Simulation summary

Task: estimate the r²SCAN result for the vanadium oxide V13O16 [Cm, no. 8] (remark: the magnetic order is undecided).
Answer: largest atomic moment 1.93 μB, magnetisation 0.20 T and lead of parallel spins over the best other order -299.9 meV per magnetic atom

Q: What does HSE06 give for the lead gallium oxide PbGa2O5 [C2/c, no. 15]?
A: The computed band gap is 2.4 eV.